Q: What does r²SCAN+rVV10 shifted to the HSE06 gap give for IrTe2Cl (R3m)?
A: The theoretical absorption threshold measured from the band-gap energy is 0.67 eV, the direct optical absorption onset E$_{onset}$ at 10 μm⁻¹ is 2.03 eV, the α$_{direct}$ at λ = 589 nm is 16 per μm and the ideal solar conversion efficiency of a 0.5 micron thick PV cell without phonon-assisted absorption is 14.5 %.

Task: estimate the r²SCAN shifted to the HSE06 gap result for NaCoS2 (P-3m1).
Answer: theoretical absorption threshold measured from the band-gap energy 0.57 eV, direct optical absorption onset E$_{onset}$ at 10 μm⁻¹ 2.70 eV, α$_{direct}$ at λ = 589 nm 0.00 per μm and ideal solar conversion efficiency of a 0.5 micron thick PV cell without phonon-assisted absorption 7.8 %

Task: estimate the r²SCAN shifted to the HSE06 gap result for orthorhombic KCuNpS$_3$ (Cmcm, No. 63).
Answer: theoretical absorption threshold measured from the band-gap energy 0.12 eV, direct optical absorption onset E$_{onset}$ at 10 μm⁻¹ 2.32 eV, α$_{direct}$ at λ = 589 nm 1.2 per μm and ideal solar conversion efficiency of a 0.5 micron thick PV cell without phonon-assisted absorption 19.6 %

Task: estimate the r²SCAN+rVV10 shifted to the HSE06 gap result for orthorhombic Sr$_3$CeS$_7$ (Imm2, No. 44).
Answer: theoretical absorption threshold measured from the band-gap energy 0.08 eV, direct optical absorption onset E$_{onset}$ at 10 μm⁻¹ 2.25 eV, α$_{direct}$ at λ = 589 nm 2.5 per μm and ideal solar conversion efficiency of a 0.5 micron thick PV cell without phonon-assisted absorption 20.5 %

Task: estimate the r²SCAN shifted to the HSE06 gap result for orthorhombic CaLaAgS$_3$ (Pnma, No. 62).
Answer: theoretical absorption threshold measured from the band-gap energy 0.20 eV, direct optical absorption onset E$_{onset}$ at 10 μm⁻¹ 3.43 eV, α$_{direct}$ at λ = 589 nm 0.00 per μm and ideal solar conversion efficiency of a 0.5 micron thick PV cell without phonon-assisted absorption 6.6 %

Q: What does r²SCAN+rVV10 shifted to the HSE06 gap give for monoclinic KVPS$_5$ (C2/m, No. 12)?
A: The theoretical absorption threshold measured from the band-gap energy is 0.12 eV, the direct optical absorption onset E$_{onset}$ at 10 μm⁻¹ is 2.47 eV, the α$_{direct}$ at λ = 589 nm is 2.3 per μm and the ideal solar conversion efficiency of a 0.5 micron thick PV cell without phonon-assisted absorption is 28.4 %.

Q: What does r²SCAN shifted to the HSE06 gap give for monoclinic ordered Ge$_{0.4375}$Si$_{0.5625}$ (Pm, No. 6)?
A: The theoretical absorption threshold measured from the band-gap energy is 1.44 eV, the direct optical absorption onset E$_{onset}$ at 10 μm⁻¹ is 2.66 eV, the α$_{direct}$ at λ = 589 nm is 0.26 per μm and the ideal solar conversion efficiency of a 0.5 micron thick PV cell without phonon-assisted absorption is 7.3 %.

Task: estimate the r²SCAN+rVV10 shifted to the HSE06 gap result for monoclinic Sr$_6$Te$_3$Se$_2$S (C2/m, No. 12).
Answer: theoretical absorption threshold measured from the band-gap energy 0.66 eV, direct optical absorption onset E$_{onset}$ at 10 μm⁻¹ 3.44 eV, α$_{direct}$ at λ = 589 nm 0.00 per μm and ideal solar conversion efficiency of a 0.5 micron thick PV cell without phonon-assisted absorption 2.5 %

Q: What does r²SCAN shifted to the HSE06 gap + SOC give for monoclinic Sb$_3$AsTe$_6$ (P2$_1$/m, No. 11)?
A: The theoretical absorption threshold measured from the band-gap energy is 0.15 eV, the direct optical absorption onset E$_{onset}$ at 10 μm⁻¹ is 0.90 eV, the α$_{direct}$ at λ = 589 nm is 64 per μm and the ideal solar conversion efficiency of a 0.5 micron thick PV cell without phonon-assisted absorption is 5.2 %.

Task: estimate the r²SCAN+rVV10 shifted to the HSE06 gap result for Sr2ZnAs2 (Ibam).
Answer: theoretical absorption threshold measured from the band-gap energy 0.52 eV, direct optical absorption onset E$_{onset}$ at 10 μm⁻¹ 2.43 eV, α$_{direct}$ at λ = 589 nm 3.3 per μm and ideal solar conversion efficiency of a 0.5 micron thick PV cell without phonon-assisted absorption 18.2 %

Q: What does r²SCAN shifted to the HSE06 gap give for monoclinic Li$_2$CaUSe$_4$ (P2/m, No. 10)?
A: The theoretical absorption threshold measured from the band-gap energy is 0.43 eV, the direct optical absorption onset E$_{onset}$ at 10 μm⁻¹ is 3.25 eV, the α$_{direct}$ at λ = 589 nm is 0.00 per μm and the ideal solar conversion efficiency of a 0.5 micron thick PV cell without phonon-assisted absorption is 7.5 %.

Task: estimate the r²SCAN shifted to the HSE06 gap result for monoclinic CaTiOsO$_6$ (C2, No. 5).
Answer: theoretical absorption threshold measured from the band-gap energy 0.03 eV, direct optical absorption onset E$_{onset}$ at 10 μm⁻¹ 1.51 eV, α$_{direct}$ at λ = 589 nm 0.70 per μm and ideal solar conversion efficiency of a 0.5 micron thick PV cell without phonon-assisted absorption 28.8 %

Task: estimate the r²SCAN+rVV10 shifted to the HSE06 gap result for rhombohedral TeS$_2$ (R-3m, No. 166).
Answer: theoretical absorption threshold measured from the band-gap energy 0.47 eV, direct optical absorption onset E$_{onset}$ at 10 μm⁻¹ 1.68 eV, α$_{direct}$ at λ = 589 nm 22 per μm and ideal solar conversion efficiency of a 0.5 micron thick PV cell without phonon-assisted absorption 19.0 %

Q: What does r²SCAN shifted to the HSE06 gap give for trigonal K$_3$CaPu$_2$O$_9$ (P-3m1, No. 164)?
A: The theoretical absorption threshold measured from the band-gap energy is 0.17 eV, the direct optical absorption onset E$_{onset}$ at 10 μm⁻¹ is 2.83 eV, the α$_{direct}$ at λ = 589 nm is 0.00 per μm and the ideal solar conversion efficiency of a 0.5 micron thick PV cell without phonon-assisted absorption is 11.0 %.

Task: estimate the r²SCAN shifted to the HSE06 gap result for double perovskite NaPr$_2$IrO$_6$ (remark: 4f levels left out).
Answer: theoretical absorption threshold measured from the band-gap energy 0.05 eV, direct optical absorption onset E$_{onset}$ at 10 μm⁻¹ 1.70 eV, α$_{direct}$ at λ = 589 nm 8.5 per μm and ideal solar conversion efficiency of a 0.5 micron thick PV cell without phonon-assisted absorption 26.7 %

Task: estimate the r²SCAN+rVV10 shifted to the HSE06 gap result for BaAu2SnSe4 (C2221).
Answer: theoretical absorption threshold measured from the band-gap energy 0.10 eV, direct optical absorption onset E$_{onset}$ at 10 μm⁻¹ 2.28 eV, α$_{direct}$ at λ = 589 nm 4.7 per μm and ideal solar conversion efficiency of a 0.5 micron thick PV cell without phonon-assisted absorption 28.1 %